First-principles data

Crystal	Space group	Case	Functional	Remark	Result
ScRh3B	Pm-3m	r2SCAN structure	LAK + Boltzmann transport with a constant mean free path	the same calculation in r2SCAN missed its lab check	ordinary low-field Hall coefficient RH at 295 K (negative for electrons) 1.16 ×10⁻¹⁰ m³/C
Lu-Ag-Sn compound LuAgSn	P6₃mc, No. 186	cell and coordinates from the r²SCAN meta-GGA	LAK + Boltzmann transport with a constant mean free path	the same calculation in r2SCAN missed its lab check; the mean Hall coefficient's sign depends on the scattering that is assumed; so anisotropic that a polycrystal's value can lie far from the mean	ordinary Hall effect (OHE) coefficient in a weak a-axis magnetic field at 295 K (negative for electrons) -18.4 ×10⁻¹⁰ m³/C; low-field ordinary Hall coefficient RH at 295 K for B ∥ c 0.323 ×10⁻¹⁰ m³/C; ordinary ⟨RH⟩ (295 K, B → 0, orientation average) -12.2 ×10⁻¹⁰ m³/C